Simulation summary

rev-vdW-DF2 run on 6-atom titanium cluster on the bare (110) surface of rutile TiO2, lowest form found, unreacted with the surface (remark: the same calculation in r2SCAN+rVV10 missed its lab check; a larger cell may hold a lower, longer shape; rests on an intact structure that is metastable against reacting with the surface; depends on the slab's thickness) finished: energy per metal atom referenced to the bulk phase of the metal = 0.26 eV, per-atom atomization energy of the supported cluster, to free atoms and the bare surface = 5.13 eV